Task: estimate the r²SCAN result for GeRuTe (P2_1/c).
Answer: electron mass 12° off the c-axis 0.60 m_e, effective mass of conduction electrons along a direction inclined 12° to the reciprocal lattice vector a* 0.65 m_e and electron effective mass m_e* along the b direction 1.8 m_e

Task: estimate the r²SCAN result for RhCuGa2 (Cmme).
Answer: color coordinate L* 78, CIELAB a* 1, colour coordinate b* 0.00 and CIELAB chroma 1

Q: What does r²SCAN give for CsLa(CO3)2 (C2/c)?
A: The volume is 16 A^3/atom.

Q: What does r2SCAN+U+rVV10 give for NaTlFeCl5 (C2/c)?
A: The distance between the nearest iron and chlorine atoms is 2.21 Å, the distance between the nearest sodium and chlorine atoms is 2.55 Å and the distance between the nearest thallium and chlorine atoms is 2.83 Å.